DFT results

trigonal YOF, Y-site Re by HSE → FWHM at room temperature of the luminescence from hole capture by a centre of charge +1 0.86 eV
ordered Mg$_{0.5}$Zn$_{0.5}$Se [P$\bar{4}$m2, no. 115], Mg-site Hf, chemically ordered alloy by DD-RSH-CAM → FWHM at room temperature of the luminescence from hole capture by a centre of charge +1 0.34 eV
ferroelectric LiTaO$_{3}$ [R3c, no. 161], Ta-site Pt by DD-RSH-CAM (remark: a charge may not be stable) → free-to-bound emission linewidth at room temperature (electron capture in charge state 0) 0.75 eV
ordered Hf$_{0.5}$Zr$_{0.5}$O$_{2}$ [P2$_{1}$, no. 4], Zr-site Pd, chemically ordered alloy by DD-RSH-CAM → free-to-bound emission linewidth at room temperature (electron capture in charge state -1) 0.82 eV
ordered Ga$_{0.75}$Al$_{0.25}$P [P$\bar{4}$3m, no. 215], Al-site La, chemically ordered alloy by DD-RSH-CAM → free-to-bound emission linewidth at room temperature (electron capture in charge state +1) 0.30 eV